GGA-PBE gives a neutral Ga vacancy in a sheet of GaS (36-atom cell) a z$_{max}$ − z$_{min}$ of the atomic positions of 4.705 angstrom, an average displacement of first-nearest-neighbor atoms away from the defect site of 0.117 angstrom and a max. displacement of host atoms of 0.797 angstrom.

GGA-PBEsol gives a neutral Se vacancy (next to 1 Bi and 2 Sb) in a sheet of BiSbSe2Te (20-atom cell) a z$_{max}$ − z$_{min}$ of the atomic positions of 7.149 angstrom, an average displacement of first-nearest-neighbor atoms away from the defect site of -0.036 angstrom and a max. displacement of host atoms of 0.136 angstrom.

GGA-PBE gives Ge substituting for Sb ($\mathrm{Ge_{Sb}}$) (6-fold site) in a sheet of antimony selenide (6.25% Ge) a z$_{max}$ − z$_{min}$ of the atomic positions of 6.051 angstrom, a mean dopant–neighbour distance over the 6 closest atoms of 2.773 angstrom and a per-atom area change ΔA/A$_0$ of -3.603 %.

GGA-PBEsol predicts that a neutral Hf antisite on the Zr site ($\mathrm{Hf_{Zr}}$) in a sheet of HfZrSe$_4$ (36-atom cell) has a z$_{max}$ − z$_{min}$ of the atomic positions of 3.155 angstrom, an average displacement of first-nearest-neighbor atoms away from the defect site of -0.020 angstrom and a max. displacement of host atoms of 0.021 angstrom.

r²SCAN predicts that a neutral S monovacancy ($\mathrm{V_{S}}$) (next to 3 In) in a sheet of InGaS$_2$ (36-atom cell) has a z$_{max}$ − z$_{min}$ of the atomic positions of 5.051 angstrom, an average displacement of first-nearest-neighbor atoms away from the defect site of -0.246 angstrom and a max. displacement of host atoms of 0.288 angstrom.

GGA-PBEsol predicts that a neutral Te antisite on the Pt site ($\mathrm{Te_{Pt}}$) (next to 6 Se) in a sheet of Pt$_2$Se$_3$Te (24-atom cell) has a z$_{max}$ − z$_{min}$ of the atomic positions of 7.976 angstrom, an average displacement of first-nearest-neighbor atoms away from the defect site of 0.266 angstrom and a max. displacement of host atoms of 0.388 angstrom.

GGA-PBEsol predicts that a neutral In monovacancy ($\mathrm{V_{In}}$) in a sheet of InGaSeTe (36-atom cell) has a z$_{max}$ − z$_{min}$ of the atomic positions of 5.364 angstrom, an average displacement of first-nearest-neighbor atoms away from the defect site of -0.832 angstrom and a max. displacement of host atoms of 1.284 angstrom.

GGA-PBE predicts that a neutral Cd monovacancy ($\mathrm{V_{Cd}}$) in a sheet of cadmium bromide (36-atom cell) has a z$_{max}$ − z$_{min}$ of the atomic positions of 3.233 angstrom, an average displacement of first-nearest-neighbor atoms away from the defect site of 0.124 angstrom and a max. displacement of host atoms of 0.126 angstrom.